| formula | symmetry | case | method | remark | formation energy relative to that of F on Al's site [eV] |
|---|---|---|---|---|---|
| RuAl | Pm-3m | F at a vacancy of Ru near Ru on Al's site | GGA-PBEsol | not checked against measurements; it's magnetic in only some functionals | -1.59 |